Computed values

aluminum nitride (AlN), Zr$_\text{Al}$-Ti$_\text{Al}$ associate, charge 0, spin 1, about Cs symmetry, nucleus: Al with 4 N at 1.83 to 1.90 Å, 3.23 Å from the atom with the most spin, mean of 2 alike by HSE06 (remark: the ground state is unsure; the isotropic part lacks core polarization) => ²⁷Al Fermi contact coupling A$_{iso}$ 15.0 MHz, ²⁷Al anisotropic hyperfine constant b (A∥ = a + 2b) 1.11 MHz
α-Al2O3 (R-3c), Ru on Al's site, charge +1, spin 1, about C1 symmetry, nucleus: Al with 6 O at 1.83 to 2.00 Å, 2.85 Å from the atom with the most spin by PBEsol on HSE06 geometries (remark: the isotropic part lacks core polarization) => ²⁷Al Fermi contact coupling A$_{iso}$ 6.04 MHz, ²⁷Al anisotropic hyperfine constant b (A∥ = a + 2b) 0.94 MHz